DFT-LDA predicts that B-doped wurtzite Al0.67Sc0.33N with B on 8.33% of cation sites ((0001) film at +1% biaxial strain, one quasi-random Al28Sc16B4N48 cell) (remark: the same calculation in r2SCAN+rVV10 missed its lab check) has an electromechanical coupling kt² of 26.9 %.
HSE gives Sc-doped wurtzite GaN (16.7% of cations replaced), dopants in full columns along [0001] (stress-free, Ga40Sc8N48 cell) (remark: not checked against measurements) an electromechanical coupling kt² of 4.1 %.
r2SCAN+rVV10 gives wurtzite AlN with B on 12.5% of the cation sites (stress-free, one quasi-random Al42B6N48 cell) (remark: this method missed its lab check) an electromechanical coupling kt² of 4.5 %.
DFT-LDA predicts that Al-doped wurtzite Ga0.75Sc0.25N with Al on 33.3% of cation sites (stress-free, one quasi-random Ga20Al16Sc12N48 cell) (remark: not checked against measurements) has an electromechanical coupling kt² of 11.7 %.
DFT-LDA predicts that wurtzite AlN with Ca on 4.17% of the cation sites and V on 2.08% of the cation sites (stress-free, one quasi-random Al45Ca2VN48 cell) (remark: the same calculation in r2SCAN+rVV10 missed its lab check) has an electromechanical coupling kt² of 8.6 %.
DFT-LDA predicts that wurtzite Al0.67Sc0.33N carrying Be on the cation sublattice at 4.17% site occupancy and O on the anion sublattice at 4.17% site occupancy (stress-free, one quasi-random Al30Sc16Be2N46O2 cell) (remark: the same calculation in r2SCAN+rVV10 missed its lab check) has an electromechanical coupling kt² of 29.2 %.
r²SCAN gives B-doped wurtzite Al0.67Sc0.33N with B on 16.7% of cation sites ((0001) film at 0% biaxial strain, one quasi-random Al24Sc16B8N48 cell) (remark: the same calculation in r2SCAN+rVV10 missed its lab check) an electromechanical coupling kt² of 15.7 %.
r2SCAN+rVV10 predicts that wurtzite GaN alloyed with Ca and Si at 8.33% and 8.33% of the cation sites, respectively ((0001) film at -2% biaxial strain, one quasi-random Ga40Ca4Si4N48 cell) (remark: not checked against measurements) has an electromechanical coupling kt² of 0.6 %.
r2SCAN+rVV10 gives wurtzite AlN alloyed with Mg and Hf at 16.7% and 16.7% of the cation sites, respectively ((0001) film at +2% biaxial strain, one quasi-random Al32Mg8Hf8N48 cell) (remark: this method missed its lab check) an electromechanical coupling kt² of 31.2 %.
r²SCAN predicts that B-doped wurtzite GaN with B on 16.7% of cation sites ((0001) film at -1% biaxial strain, one quasi-random Ga40B8N48 cell) (remark: not checked against measurements; functionals disagree widely) has an electromechanical coupling kt² of 0.0 %.
DFT-LDA gives wurtzite GaN alloyed with Ca and Ti at 16.7% and 16.7% of the cation sites, respectively ((0001) film at +2% biaxial strain, one quasi-random Ga32Ca8Ti8N48 cell) (remark: not checked against measurements) an electromechanical coupling kt² of 9.1 %.
r²SCAN predicts that wurtzite AlN alloyed with Sr and Si at 12.5% and 12.5% of the cation sites, respectively (stress-free, one quasi-random Al36Sr6Si6N48 cell) (remark: the same calculation in r2SCAN+rVV10 missed its lab check) has an electromechanical coupling kt² of 3.3 %.
GGA-PBEsol predicts that wurtzite AlN with Ge on 18.8% of the cation sites and compensating vacancies on 6.25% of the cation sites (stress-free, one quasi-random Al36Ge9N48 cell) (remark: the same calculation in r2SCAN+rVV10 missed its lab check) has an electromechanical coupling kt² of 7.4 %.
r2SCAN+rVV10 predicts that titanium-doped wurtzite Zn0.67Mg0.33O (2.08% of the cation sites) with 2.08% compensating cation vacancies (stress-free, one quasi-random Zn30Mg16TiO48 cell) (remark: not checked against measurements) has an electromechanical coupling kt² of 14.7 %.
r²SCAN gives wurtzite Al0.75Sc0.25N with La on 4.17% of the cation sites (stress-free, one quasi-random Al34Sc12La2N48 cell) (remark: the same calculation in r2SCAN+rVV10 missed its lab check) an electromechanical coupling kt² of 11.9 %.
r²SCAN predicts that wurtzite-structure Al0.83Sc0.17N with 6.25% anion-site occupancy by oxygen and 2.08% charge-compensating metal-site vacancies (stress-free, one quasi-random Al39Sc8N45O3 cell) (remark: the same calculation in r2SCAN+rVV10 missed its lab check) has an electromechanical coupling kt² of 14.4 %.
r2SCAN+rVV10 predicts that Sc-doped wurtzite AlN with Sc on 27.1% of cation sites ((0001) film at +1% biaxial strain, one quasi-random Al35Sc13N48 cell) (remark: this method missed its lab check) has an electromechanical coupling kt² of 21.4 %.
r2SCAN+rVV10 predicts that wurtzite GaN with Zn on 8.33% of the cation sites and Ti on 8.33% of the cation sites (stress-free, one quasi-random Ga40Zn4Ti4N48 cell) (remark: not checked against measurements) has an electromechanical coupling kt² of 2.1 %.
DFT-LDA predicts that In-doped wurtzite Al0.67Sc0.33N with In on 4.17% of cation sites (stress-free, one quasi-random Al30Sc16In2N48 cell) (remark: the same calculation in r2SCAN+rVV10 missed its lab check) has an electromechanical coupling kt² of 25.4 %.
DFT-LDA predicts that Mg-doped wurtzite ZnO with Mg on 4.17% of cation sites (stress-free, one quasi-random Zn46Mg2O48 cell) (remark: not checked against measurements) has an electromechanical coupling kt² of 7.9 %.
r2SCAN+rVV10 predicts that In-doped wurtzite Al0.75Sc0.25N with In on 12.5% of cation sites (stress-free, one quasi-random Al30Sc12In6N48 cell) (remark: this method missed its lab check) has an electromechanical coupling kt² of 13.5 %.
r2SCAN+rVV10 predicts that Gd-doped wurtzite GaN with Gd on 8.33% of cation sites ((0001) film at +3% biaxial strain, one quasi-random Ga44Gd4N48 cell) (remark: not checked against measurements) has an electromechanical coupling kt² of 6.3 %.
r2SCAN+rVV10 gives Y-doped wurtzite Al0.67Sc0.33N with Y on 16.7% of cation sites ((0001) film at -3% biaxial strain, one quasi-random Al24Sc16Y8N48 cell) (remark: this method missed its lab check) an electromechanical coupling kt² of 13.7 %.
GGA-PBEsol gives wurtzite AlN alloyed with Ca and Si at 8.33% and 8.33% of the cation sites, respectively ((0001) film at 0% biaxial strain, one quasi-random Al40Ca4Si4N48 cell) (remark: the same calculation in r2SCAN+rVV10 missed its lab check) an electromechanical coupling kt² of 8.0 %.